DFT results

[DFT-PBEsol] hexagonal Mn3N (P-6m2, #187), (11-20) surface plane, 5.1 Å film (remark: doubtful): work function φ = 4.11 eV
[vdW-DF3-opt1] CaZnGe (P63/mmc) (remark: doubtful: it includes the strain energy of another functional's geometry): formation enthalpy = -0.59 eV per atom
[DFT-r2SCAN] monoclinic Ag2In2SO3 (Pm, #6), neutral missing Ag atom (next to 2 O), 32-atom cell, from the pure elements (remark: doubtful: it includes the strain energy of another functional's geometry): ΔE_f = 0.70 eV
[DFT-PBEsol] orthorhombic LaCuHf2N4 (Cmcm, #63), substitutional Y impurity at the La site, 1 in 6: substitutional energy = 0.00 eV
[DFT-HSE06] hexagonal Ta2CN (P-6m2, #187), substitutional Ti impurity at the Ta site (site 1 of 4), 12.5% Ti: DOS near E_F (about ±0.4 eV) = 0.266 states/eV per atom, spin polarization P close to the Fermi level = -22.14 %, total magnetization of the cell = 4.016 μ_B, maximum local spin moment = 0.624 μ_B
[DFT-r2SCAN] LiCaGaF6 (P312), neutral F interstitial, 27-atom cell: total magnetization of the cell = 1 μ_B, maximum local spin moment = 0.629 μ_B
[DFT-HSE06] trigonal BaMnP2Se8 (P-3, #147) (remark: doubtful: the gap is so narrow that the bands may be crossed or inverted): computed band gap = 0.12 eV
[DFT-HSE06] monoclinic Cd6SSe2Te3 (Cm, #8): formation enthalpy = -0.66 eV per atom
[DFT-HSE06] orthorhombic HfTi3N (Amm2, #38) (remark: doubtful: it includes the strain energy of another functional's geometry): formation enthalpy = -0.79 eV per atom
[DFT-r2SCAN] HgP2 (P43212), (001) surface, 9.8 Å film: specific surface energy = 0.39 J/m²
[vdW-DF-C09] monoclinic TaTiP2 (Pc, #7): DOS near E_F (about ±0.4 eV) = 0.669 states/eV per atom
[DFT-HSE06] orthorhombic Cu2Al4AsPSe4 (C222, #21): hole effective mass m_h* harmonically averaged over directions = 0.429 m_e
[DFT-HSE06] Zr2CoS4 (Cm), P substituting for S (site 4 of 4), 25% P: total magnetization of the cell = 2.016 μ_B, maximum local spin moment = 1.984 μ_B
[r²SCAN+rVV10] tetragonal ZrNi2Cu (I4/mmm, #139): DOS near E_F (about ±0.2 eV) = 0.397 states/eV per atom, avg. Fermi velocity v_F = 4.637 10⁵ m/s
[DFT-PBEsol] monoclinic RbNa4I5 (C2/m, #12): electron effective mass m* = 0.27 m_e
[HISS] rhombohedral W7Cr6 (R-3m, #166), (10-11) surface plane, 4.1 Å film: computed band gap = 0.00 eV
[DFT-HSE06] tetragonal V2NiCu (P4/mmm, #123), (110) surface plane, 8.8 Å film: computed band gap = 0.00 eV
[HISS] NaSe (P63/mmc), (11-20) surface, 4.7 Å film: computed band gap = 2.52 eV
[SCAN+rVV10] tetragonal Mg2Ir5B2Ge (P4/mbm, #127), substitutional Sb impurity at the Ge site, 1 in 4: DOS near E_F (about ±0.4 eV) = 0.149 states/eV per atom
[DFT-HSE06] Ru3Cu8 (C2/m), Ag substituting for Ru (next to 11 Cu and 1 Ru), 1 in 9 (remark: doubtful: it includes the strain energy of another functional's geometry): substitutional energy = -0.44 eV
[SevenNet-0 (machine-learned potential)] epsilon-Fe, substitutional Ir atom, 1 in 36: substitutional energy = -0.50 eV
[DFT-r2SCAN] orthorhombic V2Rh3 (Immm, #71), (110) surface plane, 4.3 Å film: specific surface energy = 2.15 J/m²
[r²SCAN+SOC] TiIrZnGa (F-43m), (110) surface, 10.8 Å film: computed band gap = 0.00 eV
[DFT-HSE06] V4AlC2P (P-6m2), B substituting for C, 1 in 8: DOS near E_F (about ±0.4 eV) = 0.295 states/eV per atom